Computed values

| formula | symmetry | system | functional | remark | result |
|---|---|---|---|---|---|
| Fe7Co | Pmmm | - | DFT-PBEsol | - | E<sub>form</sub> -0.01 eV per atom |
| K<sub>2</sub>Ga<sub>2</sub>IBr<sub>5</sub> | P1, #1 | - | evGW0@r²SCAN | - | theoretical minimum direct energy gap 2.681 eV |
| Rb<sub>2</sub>SBr<sub>4</sub> | I4/mmm, #139 | - | AM05 | - | Voigt–Reuss–Hill shear modulus 4.58 GPa; isotropic Young's modulus in the Voigt–Reuss–Hill (VRH) scheme 11.49 GPa; elastic stiffness constant C<sub>11</sub> 14.19 GPa; elastic stiffness constant C<sub>12</sub> 3.82 GPa; elastic stiffness constant C<sub>13</sub> 4.65 GPa |
| Pt<sub>2</sub>FeNi<sub>2</sub>Si<sub>2</sub> | C2/m, #12 | ↑↑↓ spin order | HISS | doubtful: the cells may be in different spin or electronic states, so their differences needn't come from the stated change | maximum local spin moment 2.682 μB; total energy with respect to the ferromagnetically initialised state -320.2 meV per Fe atom |
| Y<sub>2</sub>Mn<sub>2</sub>Ga<sub>2</sub>B | C2/m, #12 | (100) in-plane biaxial strain of +1% | AM05 | - | mean density of states in a window of roughly ±0.2 eV centred on E<sub>F</sub> 0.662 states/eV per atom |
| NpNi<sub>2</sub>Ge<sub>2</sub> | P4/mmm, #123 | +1.5% axial strain in the [001] direction | PBEsol+SOC | - | magnetization M 0.01 μB per atom |
| TaNb3Ni8Cu4 | Fmm2 | at 5 GPa | DFT-PBEsol | - | mean density of states in a window of roughly ±0.4 eV centred on E<sub>F</sub> 0.606 states/eV per atom |
| Ga6NP4As | P3m1 | - | DFT-PBEsol | - | Voigt–Reuss–Hill shear modulus 47.12 GPa; isotropic Young's modulus in the Voigt–Reuss–Hill (VRH) scheme 119.8 GPa; elastic stiffness constant C<sub>11</sub> 149.8 GPa; elastic stiffness constant C<sub>12</sub> 61.25 GPa; elastic stiffness constant C<sub>13</sub> 44.44 GPa; elastic stiffness constant C<sub>33</sub> 184.8 GPa |
| Mg<sub>3</sub>Cu<sub>2</sub>Zn<sub>2</sub>P<sub>4</sub> | P-3m1, #164 | -2.4% axial strain in the [11-20] direction | DFT (r2SCAN) | - | mean density of states in a window of roughly ±0.4 eV centred on E<sub>F</sub> 0.057 states/eV per atom; E<sub>strain</sub> 4.065 meV atom⁻¹; uniaxial stress (+ tensile, − compressive) -3.329 GPa |
| Pb<sub>2</sub>RuTaO<sub>6</sub> | P4/mmm, #123 | - | rMS-RPBEl | - | mean density of states in a window of roughly ±0.2 eV centred on E<sub>F</sub> 0.228 states/eV per atom; spin polarisation near the Fermi level -87.42 %; maximum local spin moment 0.761 μB |
| TaCo | Pm-3m, #221 | (001) in-plane biaxial strain of -2% | PET-OMat-S (machine-learned potential) | not the ground state | E<sub>strain</sub> 5.410 meV atom⁻¹; average in-plane stress (σ<sub>xx</sub> + σ<sub>yy</sub>)/2 (tensile > 0) -3.315 GPa |
| W<sub>3</sub>VS<sub>7</sub>Te | P3m1, #156 | spin polarization neglected | DFT (LDA) | - | mean density of states in a window of roughly ±0.4 eV centred on E<sub>F</sub> 0.259 states/eV per atom |